DFT results

compound & symmetry & functional & remark & result \\
\hline
I4/mmm Sr4As2O(001) on Pnma GeSe(001) & - & r2SCAN+rVV10 & - & work of separation 0.863 J/m²; shortest distance across 2.36 Å; interface dipole -0.740 eV \\
Ba5Nb4O15 & P-3m1 & DFT-r2SCAN & - & net magnetic moment 0.00 μB/atom \\
Sm2O2Se(01-11) (P-3m1)/AlInN2(100) (Pmc21) [wurtzite (11-20)] junction & - & r2SCAN+rVV10 & - & work of separation 1.72 J/m²; shortest distance across 1.82 Å; interface dipole -1.32 eV \\
magnesium(0001) (P63/mmc)/YMg(110) (Pm-3m) junction & - & r2SCAN+rVV10 & - & work of separation 1.64 J/m²; shortest distance across 2.93 Å; contact potential 0.0928 eV \\
SrTiO3/SrSnO3 on LaAl0.25Sc0.75O3(001) & - & a dielectric-dependent hybrid+SOC & this method failed a lab check: barrier for electrons & electron barrier from the first layer into the second 0.131 eV \\
ScO2 & C2/m & DD-RSH-CAM & - & calculated excess of the least direct gap over the band gap by DD-RSH-CAM 0.15 eV \\
tungsten disulfide (0001) (P63/mmc)/AlInN2(110) (Pmc21) [wurtzite (10-10)] junction, fit 2 & - & r2SCAN+rVV10 & - & work of separation 0.637 J/m²; shortest distance across 2.69 Å; interface dipole -0.379 eV \\
BiI3 on MoS2 & - & r2SCAN+rVV10 & - & binding energy 12.4 meV/Å²; spacing 3.55 Å; interface dipole -0.0782 eV \\
calcium hafnate/yttrium scandate heterojunction (substrate: KTaO3(001)) & - & a dielectric-dependent hybrid+SOC & this method failed a lab check: barrier for electrons & electron barrier from the first layer into the second 0.386 eV \\
In2AlN3 & Cmc21 & DFT-HSE06 & - & calculated band gap 1.78 eV \\
trititanium aluminide (20-21) (P63/mmc)/iron diarsenide (010) (Pnnm) junction & - & r2SCAN+rVV10 & this method failed a lab check: work of separation & work of separation 3.38 J/m² \\
1L-MoSSe (S side down)/silver(100) interface & - & r2SCAN+rVV10 with HSE06 band edges & this method failed a lab check: a barrier's change between two contacts, against spectra & electron barrier 0.319 eV; hole barrier 1.63 eV \\
zirconium disilicide (010) (Cmcm)/AlGaN2(100) (Pmc21) [wurtzite (11-20)] junction & - & r2SCAN+rVV10 & - & shortest distance across 2.16 Å; interface dipole -0.568 eV \\
strontium oxide (100) (Fm-3m)/magnesium dititanate (110) (Cmcm) junction & - & r2SCAN+rVV10 & - & work of separation 1.16 J/m²; shortest distance across 1.93 Å; interface dipole -2.39 eV \\
Pm-3m KMgF3(100) on Fd-3m Ge(110), fit 3 & - & r2SCAN+rVV10 & - & work of separation 0.252 J/m²; shortest distance across 2.96 Å; interface dipole 0.0541 eV \\
1L-HfSe2/tungsten disilicide (110) interface & - & r2SCAN+rVV10 & - & unrelaxed work of separation 0.760 J/m²; spacing 2.80 Å; work function of the contact 4.28 eV; change of vacuum level on adding the sheet 0.554 eV \\